At the PET-MAD-S 1.6 (machine-learned potential) level, rhombohedral Ga5N4P (space group R3m) shows a lowest optical phonon at the zone centre (negative if imaginary) of 68.87 cm⁻¹. According to HSE06 hybrid DFT, Zr3Ga3Al2 (space group Pmmm) has a lowest optical phonon at the zone centre (negative if imaginary) of 96.12 cm⁻¹. According to MACE-MPA-0 (machine-learned potential), hexagonal Nb4ZnC2As (space group P-6m2) has a lowest optical phonon at the zone centre (negative if imaginary) of 74.83 cm⁻¹. According to r2SCAN+D3(BJ), Cl (space group Cmce) (at 3 GPa) has a lowest optical phonon at the zone centre (negative if imaginary) of 65.32 cm⁻¹. According to rev-vdW-DF2, AgCN (space group P6mm) has a lowest optical phonon at the zone centre (negative if imaginary) of 161.0 cm⁻¹, an onset of strong absorption (10 per μm) of 2.544 eV, a reflectance at 589 nm of 18.09 %, a refractive index at 589 nm of 2.480, an extinction coefficient at 589 nm of 0.001 and a refractive index at 193 nm of 2.006. Experimentally, AgCN (R3m) has a refractive index of 1.94 (at 589 nm, greatest principal value). According to MEAM (force field), tetragonal Fe4Ni5 (space group I4/mmm) has a lowest optical phonon at the zone centre (negative if imaginary) of 164.8 cm⁻¹. According to MACE-MPA-0 (machine-learned potential), tetragonal YV2Co2 (space group I4/mmm) (remark: doubtful: it relaxed to a cell whose proportions differ from the given one's by over 8%) has a lowest optical phonon at the zone centre (negative if imaginary) of 94.60 cm⁻¹. At the r2SCAN meta-GGA level, 36H-SiC shows a lowest optical phonon at the zone centre (negative if imaginary) of 27.01 cm⁻¹. According to SevenNet-0 (machine-learned potential), rhombohedral In4Al3PAs6 (space group R3m) has a lowest optical phonon at the zone centre (negative if imaginary) of 25.02 cm⁻¹. At the SevenNet-0 (machine-learned potential) level, orthorhombic ZnSnO3 (space group Amm2) shows a lowest optical phonon at the zone centre (negative if imaginary) of 35.89 cm⁻¹. According to DFT-LDA, trigonal CoAu3Ta4 (space group P-3m1) has a lowest optical phonon at the zone centre (negative if imaginary) of 39.48 cm⁻¹. At the r2SCAN meta-GGA level, tetragonal SiO2 (space group I41/amd) (-1% axial strain in the [100] direction) shows a lowest optical phonon at the zone centre (negative if imaginary) of -42.47 cm⁻¹, a mean electronic relative permittivity of 1.820 and a long-wavelength refractive index (mean over directions) of 1.349. Experiment gives unstrained SiO2 (amorphous) an electronic permittivity of 2.25. Experiment gives unstrained SiO2 (amorphous, fused silica) a refractive index of 1.459 (fiber).